Relaxed structures from a DFT study of Ti at the coincidence interface of Ru(0001) with β-Si3N4(0001)

They can include metastable forms and reference structures, such as a clean host or a free molecule. Learned potentials proposed many of the starting structures, and made any amorphous part.

A periodic cell (N96Ru149Si72Ti), relaxed in r2SCAN with the first 67 atoms held:
318
Lattice="13.5215 0 0 -6.7608 11.71 0 0 0 24.551" pbc="T T T"
Ru 2.24 0.791 0.638
Ru 4.955 5.45 0.638
Ru -3.128 5.488 0.618
Ru -0.438 5.472 0.638
Ru 6.314 7.772 0.618
Ru -3.189 10.163 0.618
Ru 4.944 0.763 0.735
Ru -0.457 0.888 0.662
Ru -1.814 3.144 0.735
Ru 6.22 3.066 0.662
Ru 9.002 3.11 0.68
Ru 7.588 5.405 0.707
Ru -1.715 7.775 0.707
Ru 0.995 7.759 0.662
Ru 3.627 7.806 0.735
Ru -0.434 10.147 0.68
Ru -5.877 10.243 0.707
Ru 4.95 10.166 0.68
Ru 7.614 0.785 0.839
Ru 10.392 0.82 0.839
Ru 3.578 3.05 0.823
Ru 0.849 3.183 0.823
Ru 2.329 5.48 0.823
Ru -4.508 7.808 0.788
Ru 2.273 10.108 0.839
N 11.282 1.07 21.818
N 2.063 1.39 21.819
N 6.953 1.432 21.818
N 4.525 4.998 21.819
N 0.169 5.326 21.819
N 8.827 5.316 21.804
N -2.257 8.893 21.804
N 2.044 9.211 21.818
N 6.948 9.215 21.804
Si 9.543 3.704 21.879
Si -1.563 5.524 21.944
Si 5.563 6.399 21.944
Si 5.194 9.401 21.879
Si -1.219 10.318 21.879
Si -4.003 11.5 21.944
N 4.497 0.027 22.009
Si 5.221 1.648 21.953
Si -1.186 2.462 21.953
N -2.228 3.9 22.009
Si 2.723 7.603 21.953
N 4.488 7.787 22.009
N 9.013 0.001 23.216
Si 10.805 0.17 23.215
Si 7.971 1.469 23.215
N 8.974 2.833 23.203
N 2.252 3.904 23.213
Si 8.375 6.158 23.232
N -4.508 7.808 23.184
Si -2.761 8.08 23.232
Si 7.904 9.185 23.232
Si 1.502 10.075 23.215
N -0.181 10.261 23.203
N 4.724 10.329 23.203
Si 1.597 2.174 23.281
Si 4.079 4.202 23.281
Si 1.082 5.337 23.281
N -0.166 2.264 23.372
N 4.882 2.631 23.372
N -2.109 6.414 23.38
N 6.606 6.427 23.38
N 2.041 6.818 23.372
N -4.501 10.583 23.38
Ru 10.34 3.922 2.743
Ru 4.983 8.606 2.736
Ru -1.804 10.901 2.736
Ru 0.914 1.544 2.779
Ru 3.595 1.51 2.807
Ru 6.29 1.569 2.785
Ru 11.735 1.58 2.789
Ru -0.493 3.941 2.808
Ru 2.253 3.907 2.82
Ru 4.969 3.926 2.788
Ru 7.65 3.897 2.769
Ru -1.825 6.239 2.842
Ru 0.877 6.247 2.778
Ru 9.007 6.201 2.764
Ru 3.654 6.266 2.807
Ru 6.314 6.271 2.84
Ru -3.115 8.611 2.755
Ru -0.433 8.589 2.763
Ru 2.258 8.569 2.786
Ru 7.626 8.613 2.763
Ru -4.487 10.919 2.843
Ru 6.3 10.948 2.763
Ru 8.994 1.583 2.861
Ru 0.895 10.904 2.863
Ru 3.633 10.941 2.862
Ru 2.248 0.781 4.909
Ru 4.958 0.774 4.933
Ru 7.644 0.782 4.932
Ru 10.368 0.797 4.932
Ru 13.066 0.786 4.925
Ru 0.885 3.12 4.925
Ru 3.615 3.118 4.928
Ru 6.304 3.121 4.918
Ru 9.018 3.147 4.917
Ru 11.704 3.126 4.938
Ru -0.454 5.472 4.909
Ru 2.249 5.482 4.927
Ru 4.955 5.463 4.904
Ru 7.66 5.461 4.934
Ru 10.356 5.452 4.913
Ru -4.511 7.815 4.899
Ru -1.804 7.819 4.903
Ru 0.9 7.808 4.926
Ru 3.608 7.818 4.934
Ru 6.303 7.828 4.912
Ru -3.143 10.149 4.922
Ru -0.472 10.144 4.923
Ru 2.26 10.139 4.932
Ru 4.971 10.14 4.924
Ru 7.649 10.15 4.906
Ru 2.252 3.912 7.046
Ru 9.019 6.263 7.042
Ru -3.171 8.591 7.049
Ru 0.899 1.573 7.091
Ru 3.608 1.585 7.094
Ru 6.313 1.586 7.091
Ru 9.02 1.569 7.095
Ru 11.736 1.554 7.09
Ru -0.436 3.895 7.094
Ru 4.962 3.909 7.094
Ru 7.671 3.906 7.062
Ru 10.364 3.895 7.08
Ru 3.586 6.244 7.098
Ru -1.8 6.261 7.079
Ru 0.906 6.251 7.091
Ru 6.312 6.253 7.052
Ru -0.455 8.601 7.066
Ru 2.234 8.585 7.088
Ru 4.938 8.595 7.076
Ru 7.672 8.573 7.051
Ru -4.513 10.933 7.081
Ru -1.794 10.95 7.07
Ru 0.898 10.941 7.085
Ru 3.601 10.931 7.087
Ru 6.301 10.933 7.064
Ru -3.147 10.146 9.149
Ru -0.429 0.754 9.246
Ru 2.245 0.81 9.159
Ru 7.663 0.796 9.217
Ru 10.377 0.77 9.217
Ru 4.96 0.854 9.213
Ru -1.747 3.087 9.213
Ru 9.025 3.114 9.227
Ru 6.315 3.156 9.242
Ru -3.152 5.467 9.155
Ru -0.429 5.462 9.164
Ru 4.946 5.45 9.164
Ti 7.737 5.456 9.233
Ru -4.514 7.83 9.23
Ru 0.857 7.811 9.248
Ru 3.534 7.784 9.209
Ru 6.318 7.821 9.15
Ru -1.829 7.871 9.151
Ru 2.236 10.147 9.216
Ru 7.619 10.105 9.15
Ru -0.444 10.164 9.209
Ru 4.943 10.164 9.207
Ru 0.902 3.093 9.265
Ru 3.631 3.145 9.264
Ru 2.213 5.486 9.264
Ru -1.835 6.29 11.114
Ru 6.35 6.269 11.128
Ru -4.517 10.889 11.108
Ru 10.494 3.922 11.222
Ru 4.884 8.494 11.214
Ru -1.87 11.044 11.222
Ru 11.726 1.422 11.287
Ru 9.042 1.501 11.268
Ru 6.431 1.644 11.282
Ru 2.251 3.908 11.261
Ru -3.119 8.645 11.304
Ru -0.553 8.576 11.326
Ru 7.588 8.593 11.308
Ru 2.126 8.658 11.291
Ru 3.547 10.936 11.264
Ru 6.382 10.863 11.323
Ru 0.928 10.982 11.266
Ru 0.967 1.512 11.36
Ru 3.563 1.659 11.384
Ru -0.345 3.904 11.384
Ru 4.971 3.996 11.352
Ru 7.702 4.01 11.381
Ru 0.821 6.225 11.362
Ru 3.541 6.176 11.367
Ru 9.076 6.214 11.359
N 2.103 1.387 13.222
N 4.521 5.028 13.224
N 0.15 5.293 13.222
N 8.645 5.272 13.232
N -2.153 8.767 13.228
N 7.01 9.367 13.227
N 11.31 1.21 13.322
N 6.822 1.386 13.32
Si 5.111 1.549 13.328
Si -1.213 2.608 13.328
Si 9.374 3.718 13.319
Si -1.586 5.583 13.284
Si 5.643 6.379 13.298
Si 2.871 7.548 13.329
N 2.162 9.111 13.326
Si 5.302 9.526 13.311
Si -1.152 10.16 13.313
Si -4.044 11.447 13.283
N 11.136 3.973 13.362
N 4.642 7.87 13.355
N -2.249 11.562 13.36
N 2.258 3.903 14.516
Si 10.767 0.252 14.625
Si 7.918 1.385 14.628
Si 1.571 2.294 14.617
Si 3.995 4.114 14.618
Si 1.204 5.299 14.618
Si 8.28 6.199 14.645
N 9.016 7.801 14.579
Si -2.752 7.969 14.64
Si 7.999 9.24 14.64
Si 1.601 10.062 14.628
N 2.255 11.706 14.551
N -0.175 2.517 14.723
N 4.671 2.49 14.724
N 8.937 2.822 14.715
N -2.045 6.387 14.746
N 2.272 6.697 14.724
N -0.155 10.223 14.709
N 4.746 10.36 14.705
N -4.509 10.645 14.745
N 6.56 6.383 14.76
N 4.519 0 16.112
N 11.271 1.053 16.113
N 2.023 1.43 16.096
N 6.973 1.421 16.116
Si 5.223 1.621 16.143
Si -1.204 2.47 16.142
Si 9.501 3.707 16.122
N 11.266 3.89 16.113
N 4.512 4.938 16.099
N 0.229 5.339 16.096
N 8.785 5.324 16.096
Si -1.533 5.506 16.144
Si 2.745 7.612 16.143
N 4.501 7.814 16.114
N -2.244 8.843 16.091
N 2.042 9.227 16.116
N 6.986 9.245 16.091
Si 5.227 9.434 16.118
Si -1.201 10.272 16.118
Si -4.002 11.529 16.144
Si 5.536 6.381 16.152
Si 10.772 0.192 17.538
Si 7.968 1.423 17.54
Si 1.539 2.286 17.538
N 2.254 3.902 17.52
Si 4.011 4.091 17.539
Si 1.212 5.329 17.538
Si 8.297 6.189 17.531
N -4.507 7.805 17.52
Si -2.749 7.992 17.529
Si 7.974 9.235 17.529
Si 1.543 10.09 17.539
N 2.254 11.708 17.53
N -0.219 2.457 17.581
N 4.741 2.482 17.581
N 8.997 2.863 17.558
N -2.014 6.379 17.578
N 6.534 6.36 17.583
N 2.24 6.766 17.582
N -0.219 10.26 17.555
N 4.745 10.291 17.554
N -4.518 10.677 17.578
N 4.505 0.002 19.029
N 11.287 1.035 18.98
N 2.017 1.422 18.983
N 6.981 1.45 18.982
Si 5.221 1.619 19.027
Si -1.208 2.475 19.026
Si 9.513 3.714 18.991
N -2.251 3.904 19.029
N 4.52 4.939 18.983
N 0.223 5.348 18.982
N 8.777 5.324 18.97
Si -1.537 5.519 19.023
Si 5.548 6.378 19.025
Si 2.747 7.614 19.027
N 4.506 7.803 19.03
N -2.239 8.841 18.967
N 2.014 9.223 18.982
N 6.984 9.254 18.967
Si 5.221 9.42 18.989
Si -1.213 10.284 18.989
Si -4.011 11.522 19.022
N 9.014 0 20.439
Si 10.777 0.181 20.408
Si 7.976 1.437 20.409
Si 1.538 2.286 20.418
N 9.018 2.866 20.421
N 2.253 3.904 20.442
Si 4.011 4.094 20.418
Si 1.209 5.331 20.418
Si 8.297 6.195 20.398
N -4.508 7.807 20.418
Si -2.753 7.993 20.397
Si 7.975 9.235 20.397
Si 1.528 10.093 20.408
N -0.231 10.281 20.42
N 4.733 10.274 20.419
N -0.217 2.462 20.47
N 4.736 2.486 20.47
N -2.03 6.382 20.466
N 6.54 6.374 20.468
N 2.239 6.763 20.471
N -4.513 10.666 20.467

A periodic cell (N96Ru149Si72Ti), relaxed in r2SCAN with the first 67 atoms held:
318
Lattice="13.5215 0 0 -6.7608 11.71 0 0 0 24.551" pbc="T T T"
Ru 2.24 0.791 0.638
Ru 4.955 5.45 0.638
Ru -3.128 5.488 0.618
Ru -0.438 5.472 0.638
Ru 6.314 7.772 0.618
Ru -3.189 10.163 0.618
Ru 4.944 0.763 0.735
Ru -0.457 0.888 0.662
Ru -1.814 3.144 0.735
Ru 6.22 3.066 0.662
Ru 9.002 3.11 0.68
Ru 7.588 5.405 0.707
Ru -1.715 7.775 0.707
Ru 0.995 7.759 0.662
Ru 3.627 7.806 0.735
Ru -0.434 10.147 0.68
Ru -5.877 10.243 0.707
Ru 4.95 10.166 0.68
Ru 7.614 0.785 0.839
Ru 10.392 0.82 0.839
Ru 3.578 3.05 0.823
Ru 0.849 3.183 0.823
Ru 2.329 5.48 0.823
Ru -4.508 7.808 0.788
Ru 2.273 10.108 0.839
N 11.282 1.07 21.818
N 2.063 1.39 21.819
N 6.953 1.432 21.818
N 4.525 4.998 21.819
N 0.169 5.326 21.819
N 8.827 5.316 21.804
N -2.257 8.893 21.804
N 2.044 9.211 21.818
N 6.948 9.215 21.804
Si 9.543 3.704 21.879
Si -1.563 5.524 21.944
Si 5.563 6.399 21.944
Si 5.194 9.401 21.879
Si -1.219 10.318 21.879
Si -4.003 11.5 21.944
N 4.497 0.027 22.009
Si 5.221 1.648 21.953
Si -1.186 2.462 21.953
N -2.228 3.9 22.009
Si 2.723 7.603 21.953
N 4.488 7.787 22.009
N 9.013 0.001 23.216
Si 10.805 0.17 23.215
Si 7.971 1.469 23.215
N 8.974 2.833 23.203
N 2.252 3.904 23.213
Si 8.375 6.158 23.232
N -4.508 7.808 23.184
Si -2.761 8.08 23.232
Si 7.904 9.185 23.232
Si 1.502 10.075 23.215
N -0.181 10.261 23.203
N 4.724 10.329 23.203
Si 1.597 2.174 23.281
Si 4.079 4.202 23.281
Si 1.082 5.337 23.281
N -0.166 2.264 23.372
N 4.882 2.631 23.372
N -2.109 6.414 23.38
N 6.606 6.427 23.38
N 2.041 6.818 23.372
N -4.501 10.583 23.38
Ru 10.341 3.92 2.738
Ru 4.989 8.601 2.741
Ru -1.804 10.9 2.736
Ru 0.916 1.542 2.779
Ru 3.596 1.508 2.806
Ru 6.29 1.57 2.788
Ru 11.736 1.578 2.788
Ru -0.493 3.939 2.808
Ru 2.254 3.904 2.82
Ru 4.968 3.924 2.778
Ru 7.652 3.888 2.76
Ru -1.825 6.236 2.843
Ru 0.879 6.245 2.779
Ru 9.011 6.202 2.764
Ru 3.657 6.265 2.812
Ru 6.316 6.273 2.84
Ru -3.114 8.609 2.755
Ru -0.431 8.588 2.763
Ru 2.258 8.568 2.784
Ru 7.622 8.611 2.763
Ru -4.485 10.918 2.841
Ru 6.3 10.946 2.769
Ru 8.994 1.583 2.862
Ru 0.895 10.902 2.862
Ru 3.632 10.941 2.86
Ru 2.25 0.778 4.909
Ru 4.959 0.771 4.934
Ru 7.646 0.778 4.931
Ru 10.369 0.795 4.931
Ru 13.068 0.779 4.927
Ru 0.887 3.115 4.925
Ru 3.615 3.113 4.926
Ru 6.309 3.121 4.925
Ru 9.016 3.141 4.923
Ru 11.708 3.121 4.934
Ru -0.453 5.468 4.908
Ru 2.253 5.478 4.927
Ru 4.959 5.463 4.902
Ru 7.667 5.456 4.9
Ru 10.356 5.452 4.923
Ru -4.504 7.802 4.897
Ru -1.799 7.816 4.902
Ru 0.9 7.805 4.924
Ru 3.606 7.812 4.926
Ru 6.302 7.813 4.945
Ru -3.145 10.144 4.922
Ru -0.472 10.14 4.923
Ru 2.261 10.134 4.929
Ru 4.974 10.14 4.916
Ru 7.647 10.153 4.896
Ru 2.255 3.904 7.045
Ru 9.015 6.264 7.049
Ru -3.169 8.583 7.045
Ru 7.675 8.575 7.035
Ru 11.736 1.55 7.089
Ru 0.902 1.567 7.092
Ru 3.61 1.581 7.094
Ru 6.313 1.583 7.09
Ru 9.02 1.563 7.087
Ru -0.435 3.89 7.094
Ru 4.952 3.897 7.093
Ru 7.672 3.897 7.068
Ru 10.377 3.883 7.072
Ru 0.908 6.245 7.088
Ru 3.597 6.242 7.096
Ru 6.319 6.237 7.068
Ru -1.797 6.254 7.079
Ru -0.452 8.597 7.065
Ru 2.232 8.582 7.089
Ru 4.94 8.595 7.064
Ru -4.513 10.928 7.083
Ru -1.796 10.942 7.071
Ru 0.9 10.933 7.084
Ru 3.601 10.927 7.091
Ru 6.306 10.915 7.076
Ru 10.356 5.463 9.146
Ru -3.157 10.132 9.149
Ru -0.431 0.748 9.246
Ru 2.25 0.807 9.161
Ru 4.963 0.849 9.211
Ru 7.661 0.794 9.213
Ru 10.369 0.778 9.216
Ru -1.743 3.081 9.21
Ru 9.021 3.106 9.208
Ru 6.324 3.157 9.243
Ru 4.933 5.448 9.166
Ru 7.735 5.449 9.15
Ru -0.427 5.453 9.161
Ru -4.493 7.79 9.228
Ru 0.852 7.806 9.248
Ru 3.522 7.774 9.209
Ti 6.299 7.822 9.209
Ru -1.822 7.867 9.152
Ru 2.233 10.145 9.215
Ru 7.624 10.097 9.165
Ru -0.445 10.156 9.209
Ru 4.942 10.167 9.212
Ru 0.9 3.092 9.264
Ru 3.63 3.131 9.267
Ru 2.225 5.481 9.265
Ru -1.834 6.275 11.107
Ru 6.374 6.271 11.125
Ru -4.514 10.885 11.111
Ru 10.499 3.908 11.221
Ru 4.851 8.512 11.238
Ru -1.874 11.035 11.218
Ru 11.721 1.42 11.288
Ru 9.031 1.518 11.262
Ru 6.425 1.639 11.287
Ru 2.251 3.902 11.262
Ru 7.695 3.985 11.312
Ru 9.043 6.184 11.309
Ru -3.123 8.641 11.304
Ru -0.558 8.57 11.332
Ru 2.114 8.66 11.291
Ru 3.535 10.942 11.26
Ru 6.377 10.851 11.307
Ru 0.925 10.979 11.264
Ru 0.968 1.511 11.357
Ru 3.565 1.65 11.384
Ru -0.346 3.898 11.384
Ru 4.973 3.978 11.352
Ru 0.823 6.218 11.358
Ru 3.569 6.166 11.366
Ru 7.621 8.594 11.382
N 2.101 1.391 13.223
N 4.532 5.03 13.219
N 0.155 5.296 13.221
N 8.674 5.301 13.232
N -2.147 8.769 13.225
N 11.321 1.209 13.324
N 6.819 1.386 13.322
Si 5.109 1.551 13.332
Si -1.209 2.611 13.33
Si 9.375 3.735 13.31
Si -1.581 5.59 13.282
Si 5.636 6.402 13.29
Si 2.867 7.562 13.329
N 2.162 9.128 13.324
N 7.001 9.356 13.251
Si 5.297 9.528 13.325
Si -1.152 10.167 13.313
Si -4.051 11.45 13.286
N 11.142 3.978 13.358
N 4.632 7.879 13.378
N -2.254 11.565 13.36
N 2.261 3.909 14.515
N 9.017 0.007 14.553
Si 10.769 0.259 14.63
Si 7.92 1.395 14.627
Si 1.574 2.3 14.619
Si 3.999 4.121 14.614
Si 1.207 5.305 14.617
Si 8.285 6.213 14.646
N -4.5 7.813 14.587
Si -2.747 7.975 14.64
Si 1.602 10.073 14.629
N -0.172 2.524 14.725
N 4.67 2.495 14.725
N 8.935 2.837 14.706
N -2.04 6.394 14.745
N 2.27 6.707 14.722
Si 8 9.246 14.655
N -0.155 10.231 14.709
N 4.744 10.368 14.715
N 6.563 6.39 14.753
N -4.512 10.652 14.751
N 4.52 0.006 16.113
N 11.271 1.061 16.116
N 2.025 1.436 16.098
N 6.974 1.429 16.114
Si 5.224 1.627 16.143
Si -1.202 2.477 16.143
Si 9.501 3.715 16.118
N 11.267 3.897 16.111
N 4.514 4.944 16.097
N 0.231 5.343 16.095
N 8.787 5.333 16.095
Si -1.531 5.511 16.143
Si 5.54 6.386 16.148
Si 2.746 7.618 16.143
N 4.502 7.819 16.12
N -2.241 8.848 16.092
N 2.043 9.234 16.115
N 6.985 9.25 16.101
Si 5.226 9.439 16.124
Si -1.199 10.278 16.119
Si -4.001 11.536 16.147
N 9.016 0.004 17.531
Si 10.773 0.198 17.54
Si 7.969 1.429 17.539
Si 1.541 2.291 17.539
N 2.255 3.907 17.52
Si 4.012 4.096 17.537
Si 1.213 5.334 17.538
Si 8.299 6.194 17.532
N -4.505 7.81 17.523
Si -2.747 7.996 17.529
Si 7.976 9.239 17.535
Si 1.544 10.095 17.54
N -0.218 2.462 17.582
N 4.743 2.487 17.581
N 8.998 2.869 17.554
N -2.012 6.384 17.577
N 6.536 6.364 17.582
N 2.24 6.771 17.581
N -0.218 10.265 17.556
N 4.745 10.297 17.559
N -4.516 10.682 17.58
N 4.506 0.005 19.03
N 11.287 1.039 18.983
N 2.018 1.425 18.983
N 6.982 1.454 18.981
Si 5.221 1.623 19.026
Si -1.207 2.478 19.027
Si 9.514 3.717 18.99
N -2.25 3.907 19.029
N 4.52 4.942 18.983
N 8.778 5.327 18.969
N 0.224 5.351 18.982
Si -1.536 5.522 19.022
Si 5.549 6.381 19.024
Si 2.748 7.617 19.027
N 4.507 7.806 19.032
N -2.238 8.844 18.968
N 2.014 9.226 18.982
N 6.984 9.257 18.971
Si 5.221 9.423 18.992
Si -1.212 10.288 18.99
Si -4.01 11.526 19.024
N 9.014 0.002 20.44
Si 10.776 0.182 20.408
Si 7.976 1.438 20.408
Si 1.539 2.288 20.419
N 9.018 2.868 20.419
N 2.253 3.905 20.442
Si 4.011 4.096 20.418
Si 1.209 5.333 20.418
Si 8.297 6.196 20.398
N -4.507 7.809 20.419
Si -2.752 7.994 20.397
Si 7.976 9.236 20.399
Si 1.528 10.095 20.409
N -0.231 10.282 20.421
N 4.733 10.276 20.421
N -0.216 2.464 20.471
N 4.736 2.487 20.471
N -2.029 6.383 20.466
N 6.541 6.375 20.468
N 2.239 6.764 20.47
N -4.512 10.668 20.467

A periodic cell (N96Ru149Si72Ti), relaxed in r2SCAN with the first 67 atoms held:
318
Lattice="13.5215 0 0 -6.7608 11.71 0 0 0 24.551" pbc="T T T"
Ru 2.24 0.791 0.638
Ru 4.955 5.45 0.638
Ru -3.128 5.488 0.618
Ru -0.438 5.472 0.638
Ru 6.314 7.772 0.618
Ru -3.189 10.163 0.618
Ru 4.944 0.763 0.735
Ru -0.457 0.888 0.662
Ru -1.814 3.144 0.735
Ru 6.22 3.066 0.662
Ru 9.002 3.11 0.68
Ru 7.588 5.405 0.707
Ru -1.715 7.775 0.707
Ru 0.995 7.759 0.662
Ru 3.627 7.806 0.735
Ru -0.434 10.147 0.68
Ru -5.877 10.243 0.707
Ru 4.95 10.166 0.68
Ru 7.614 0.785 0.839
Ru 10.392 0.82 0.839
Ru 3.578 3.05 0.823
Ru 0.849 3.183 0.823
Ru 2.329 5.48 0.823
Ru -4.508 7.808 0.788
Ru 2.273 10.108 0.839
N 11.282 1.07 21.818
N 2.063 1.39 21.819
N 6.953 1.432 21.818
N 4.525 4.998 21.819
N 0.169 5.326 21.819
N 8.827 5.316 21.804
N -2.257 8.893 21.804
N 2.044 9.211 21.818
N 6.948 9.215 21.804
Si 9.543 3.704 21.879
Si -1.563 5.524 21.944
Si 5.563 6.399 21.944
Si 5.194 9.401 21.879
Si -1.219 10.318 21.879
Si -4.003 11.5 21.944
N 4.497 0.027 22.009
Si 5.221 1.648 21.953
Si -1.186 2.462 21.953
N -2.228 3.9 22.009
Si 2.723 7.603 21.953
N 4.488 7.787 22.009
N 9.013 0.001 23.216
Si 10.805 0.17 23.215
Si 7.971 1.469 23.215
N 8.974 2.833 23.203
N 2.252 3.904 23.213
Si 8.375 6.158 23.232
N -4.508 7.808 23.184
Si -2.761 8.08 23.232
Si 7.904 9.185 23.232
Si 1.502 10.075 23.215
N -0.181 10.261 23.203
N 4.724 10.329 23.203
Si 1.597 2.174 23.281
Si 4.079 4.202 23.281
Si 1.082 5.337 23.281
N -0.166 2.264 23.372
N 4.882 2.631 23.372
N -2.109 6.414 23.38
N 6.606 6.427 23.38
N 2.041 6.818 23.372
N -4.501 10.583 23.38
Ru 10.337 3.925 2.733
Ru 4.984 8.604 2.735
Ru -1.805 10.904 2.737
Ru 0.911 1.544 2.781
Ru 3.596 1.513 2.807
Ru 6.288 1.573 2.787
Ru 11.736 1.58 2.791
Ru -0.494 3.942 2.809
Ru 2.254 3.909 2.819
Ru 4.966 3.929 2.78
Ru 7.649 3.894 2.762
Ru -1.828 6.241 2.842
Ru 0.877 6.249 2.779
Ru 9.01 6.206 2.756
Ru 3.655 6.268 2.808
Ru 6.311 6.274 2.842
Ru -3.118 8.612 2.757
Ru -0.434 8.591 2.764
Ru 2.257 8.57 2.787
Ru 7.624 8.616 2.755
Ru -4.489 10.921 2.845
Ru 6.299 10.952 2.766
Ru 8.99 1.587 2.861
Ru 0.892 10.905 2.863
Ru 3.631 10.943 2.864
Ru 2.248 0.78 4.906
Ru 4.958 0.779 4.935
Ru 7.638 0.785 4.931
Ru 10.364 0.798 4.923
Ru 13.065 0.787 4.947
Ru 0.88 3.128 4.917
Ru 3.613 3.121 4.927
Ru 6.305 3.126 4.926
Ru 11.702 3.134 4.926
Ru 9.01 3.151 4.918
Ru -0.458 5.478 4.907
Ru 2.248 5.488 4.925
Ru 4.958 5.47 4.911
Ru 7.662 5.464 4.904
Ru 10.35 5.464 4.919
Ru -4.512 7.814 4.906
Ru -1.806 7.823 4.903
Ru 0.897 7.814 4.926
Ru 3.604 7.822 4.934
Ru 6.3 7.826 4.916
Ru -0.476 10.148 4.926
Ru 2.256 10.142 4.932
Ru 4.966 10.14 4.917
Ru -3.148 10.151 4.921
Ru 7.65 10.157 4.898
Ru 2.252 3.917 7.043
Ru 9.013 6.274 7.046
Ru -3.177 8.595 7.048
Ru 0.901 1.58 7.071
Ru 3.607 1.594 7.096
Ru 6.307 1.593 7.091
Ru 9.009 1.576 7.087
Ru 11.725 1.567 7.067
Ru -0.44 3.899 7.088
Ru 4.947 3.91 7.089
Ru 7.666 3.914 7.066
Ru 10.364 3.905 7.07
Ru -1.807 6.267 7.079
Ru 0.903 6.259 7.089
Ru 3.583 6.251 7.092
Ru 6.312 6.255 7.08
Ru -0.459 8.607 7.072
Ru 2.228 8.592 7.088
Ru 4.935 8.598 7.076
Ru 7.664 8.585 7.051
Ru -4.524 10.943 7.084
Ru 0.889 10.946 7.087
Ru 3.601 10.936 7.084
Ru 6.296 10.927 7.055
Ru -1.802 10.954 7.074
Ru 10.341 5.489 9.149
Ru 2.252 0.811 9.168
Ru 7.648 0.808 9.213
Ru 10.35 0.78 9.201
Ru 4.955 0.865 9.217
Ru -1.752 3.121 9.191
Ru 9.007 3.126 9.207
Ru 6.32 3.175 9.247
Ru -0.436 5.472 9.161
Ru 4.934 5.463 9.161
Ru 7.717 5.468 9.155
Ru 3.531 7.786 9.216
Ru 6.31 7.828 9.153
Ru 9 7.821 9.241
Ru -1.836 7.876 9.156
Ru -3.167 10.147 9.153
Ru 7.629 10.102 9.155
Ru -0.453 10.166 9.214
Ru 2.227 10.158 9.218
Ru 4.915 10.156 9.209
Ti 13.079 0.76 9.275
Ru 0.892 3.118 9.251
Ru 3.631 3.154 9.268
Ru 2.22 5.498 9.262
Ru 0.852 7.82 9.25
Ru -1.85 6.289 11.118
Ru 6.356 6.276 11.111
Ru -4.537 10.897 11.116
Ru 10.482 3.93 11.212
Ru 4.893 8.485 11.228
Ru -1.883 11.046 11.221
Ru 3.55 10.971 11.25
Ru 9.023 1.534 11.258
Ru 11.7 1.47 11.253
Ru 6.42 1.657 11.291
Ru 2.252 3.916 11.257
Ru 7.689 4.014 11.332
Ru 9.034 6.201 11.31
Ru -0.559 8.576 11.336
Ru 7.584 8.618 11.332
Ru -3.127 8.652 11.315
Ru 2.123 8.669 11.293
Ru 6.331 10.888 11.302
Ru 0.914 10.994 11.269
Ru 0.979 1.556 11.383
Ru 3.56 1.665 11.388
Ru -0.359 3.889 11.367
Ru 4.969 4.002 11.357
Ru 0.821 6.227 11.355
Ru 3.539 6.177 11.38
N 2.129 1.367 13.247
N 4.518 5.02 13.226
N 0.169 5.289 13.218
N 8.675 5.263 13.225
N -2.139 8.755 13.224
N 11.362 1.162 13.319
N 6.829 1.361 13.32
Si 5.116 1.53 13.335
Si -1.188 2.576 13.33
Si 9.398 3.703 13.31
Si -1.566 5.568 13.28
Si 5.639 6.373 13.288
Si 2.872 7.545 13.335
N 2.155 9.101 13.327
N 7.037 9.279 13.272
Si 5.344 9.506 13.321
Si -1.138 10.153 13.311
Si -4.041 11.426 13.297
N 11.164 3.953 13.358
N 4.639 7.867 13.363
N -2.244 11.546 13.359
N 2.266 3.891 14.524
N 2.274 11.696 14.549
Si 10.794 0.232 14.624
Si 7.934 1.373 14.626
Si 1.586 2.28 14.629
Si 4.002 4.103 14.62
Si 1.215 5.289 14.62
Si 8.294 6.182 14.642
N -4.478 7.775 14.597
Si -2.73 7.951 14.641
Si 1.612 10.055 14.63
N -0.159 2.509 14.731
N 4.683 2.48 14.726
N 8.95 2.813 14.708
N -2.023 6.372 14.743
N 6.57 6.364 14.748
N 2.28 6.689 14.728
Si 8.021 9.203 14.669
N -0.145 10.217 14.71
N 4.766 10.34 14.71
N -4.498 10.621 14.759
N 11.284 1.041 16.113
N 2.034 1.417 16.107
N 6.985 1.412 16.113
Si 5.234 1.612 16.145
Si -1.194 2.46 16.144
Si 9.51 3.695 16.12
N 11.275 3.879 16.114
N 4.521 4.927 16.098
N 0.239 5.327 16.098
N 8.792 5.311 16.096
Si -1.521 5.493 16.145
Si 5.549 6.367 16.146
Si 2.755 7.602 16.146
N 4.512 7.8 16.116
N -2.228 8.831 16.091
N 2.052 9.219 16.118
N 6.999 9.225 16.11
Si 5.24 9.418 16.124
Si -1.19 10.264 16.119
N -2.232 11.701 16.114
Si -3.993 11.517 16.152
Si 10.781 0.184 17.538
Si 7.977 1.415 17.54
Si 1.547 2.278 17.543
N 2.262 3.894 17.524
Si 4.018 4.083 17.539
Si 1.22 5.321 17.541
Si 8.306 6.181 17.53
N -4.496 7.796 17.526
Si -2.739 7.983 17.529
Si 7.984 9.225 17.543
Si 1.552 10.083 17.54
N 2.263 11.701 17.531
N -0.211 2.451 17.585
N 4.75 2.475 17.581
N 9.005 2.855 17.558
N -2.006 6.37 17.576
N 6.543 6.35 17.581
N 2.247 6.759 17.585
N -0.211 10.255 17.556
N 4.753 10.282 17.555
N -4.508 10.668 17.587
N 11.292 1.03 18.98
N 2.023 1.417 18.989
N 6.987 1.445 18.981
Si 5.226 1.615 19.028
Si -1.203 2.47 19.027
Si 9.518 3.708 18.991
N -2.246 3.898 19.03
N 4.525 4.934 18.982
N 0.228 5.343 18.983
N 8.782 5.318 18.971
Si -1.532 5.513 19.023
Si 5.554 6.372 19.022
Si 2.753 7.609 19.029
N 4.512 7.798 19.031
N -2.232 8.835 18.966
N 2.019 9.218 18.984
N 6.989 9.247 18.975
Si 5.226 9.415 18.992
Si -1.207 10.28 18.989
Si -4.005 11.518 19.028
N -2.25 11.707 19.032
Si 10.779 0.179 20.407
Si 7.979 1.434 20.409
Si 1.54 2.285 20.419
N 9.021 2.863 20.422
N 2.255 3.902 20.443
Si 4.013 4.092 20.418
Si 1.211 5.329 20.42
Si 8.299 6.192 20.396
N -4.504 7.805 20.42
Si -2.749 7.99 20.397
Si 7.979 9.231 20.402
Si 1.53 10.091 20.408
N -0.228 10.279 20.421
N 4.734 10.271 20.419
N 2.255 11.708 20.44
N -0.215 2.46 20.472
N 4.739 2.484 20.47
N -2.027 6.379 20.465
N 6.543 6.371 20.468
N 2.242 6.76 20.473
N -4.509 10.663 20.471
